L12 Fe₃Ga, point defect W_Fe, substitution level 1/24 by DFT-r2SCAN (remark: doubtful: it includes the strain energy of another functional's geometry) → substitution energy 1.63 eV
T′-La2CuO4 (I4/mmm), B substituting for Cu, 1 in 5 by DFT-r2SCAN → lattice constant a 4.035 Å, lattice constant c 12.50 Å, mean distance from the doped site to its 4 nearest neighbours 1.812 Å, change in volume per atom 1.166 %
Ag₅Cu₂ (R3̄m, rhombohedral) by DFT-r2SCAN → energy of formation 0.08 eV per atom
Pb₆Se₅Te (P3̄m1, trigonal), (101̄0) slab, 3.8 Å thick film by DFT-HSE06 → ionization potential 4.76 eV
Zr₅C₄N (Immm, orthorhombic) by DFT-PBEsol → lowest optical phonon at the zone centre (negative if imaginary) 143.1 cm⁻¹
MnGa4 (Im-3m), Pt substituting for Ga, 1 in 32 by DFT-r2SCAN → density of states within about 0.4 eV of the Fermi level 0.285 states/eV per atom, net spin moment of the cell 0.001 μB, largest spin moment on one atom 2.072 μB
Zr2Sn (I4/mcm), (101) surface, 8.7 Å film by DFT-r2SCAN → mean distance to the nearest neighbour 2.937 Å, distance between the film's outermost nuclei 7.267 Å, shortest distance between two atoms 2.908 Å
Zr₂AuAg (I4/mmm, tetragonal), point defect Cd_Au, substitution level 1/8 by DFT (LDA) → density of states within about 0.4 eV of the Fermi level 0.958 states/eV per atom
K3SiTe3 (C2/m), neutral Te vacancy (7-fold site), 28-atom cell by DD-RSH-CAM → calculated widest gap near the Fermi level 2.856 eV, calculated gap between filled and empty levels 2.856 eV
Ba6PtSb2 (P31m) by DFT-r2SCAN → density of states within about 0.4 eV of the Fermi level 0.892 states/eV per atom
BaB₆ (Pm3̄m, cubic) by DFT-PBEsol → energy of formation -0.44 eV per atom [observed: formation enthalpy -79.6 kcal/mol (298 K)]
Sc5PtAu4 (P4/mmm) by DFT-PBEsol (remark: without LO-TO splitting) → top optical phonon 267 cm⁻¹
Hf3Zr2S8Te2, sheet by HISS → ionization potential 5.78 eV
La2Cr2CSi2 (I4/mmm) by PET-OMat-S (machine-learned potential) → volume 19.1 Å³ per atom
LiCuAl2Se4 (I-4), Pb substituting for Li, 1 in 8 by SG4 (remark: doubtful) → substitution energy 3.74 eV
La₂Ir₂Ni (Immm, orthorhombic), (100) slab, 8.5 Å thick film by DFT (LDA) → work function 2.96 eV